Calculated properties

Cu2C3S3 (P-1), Mg substituting for S (site 1 of 3), 1 in 12
functional: DFT (PBEsol)
density of states within about 0.4 eV of the Fermi energy: 0.150 states/eV per atom

Ir1 Pt4 (I4/m)
functional: PET-OMat-S (machine-learned potential)
V/N: 15 Å³/atom

Ti6Bi2N, (0001) film, about 14 Å thick (on the ordered crystal's own axes), with Sc for the outermost Bi
functional: DFT (r2SCAN)
remark: doubtful: the cell isn't fully relaxed
work function Φ: 4.2 eV

Ru1 V2 (001) surface (Cmcm), 10.5-Å-thick slab
functional: DFT (r2SCAN)
mean nearest-neighbor separation: 2.526 Å
film thickness (nucleus to nucleus): 8.441 Å
smallest interatomic separation: 2.444 Å

Ag1 Au8 (110) surface (I4/mmm), 12.2-Å-thick slab
functional: r²SCAN+SOC
density of states within about 0.2 eV of the Fermi energy: 0.310 states/eV per atom

Au1 Zr1 (101) surface (P4/nmm), 12.2-Å-thick slab
functional: DFT (r2SCAN)
work function Φ: 4.5 eV

BaCaAs2 (P-6m2)
functional: hybrid DFT (HSE06)
conduction-band effective mass: 0.21 m₀

Co3 Ge1 Y2 (R3̄m)
functional: MS0
density of states within about 0.4 eV of the Fermi energy: 0.919 states/eV per atom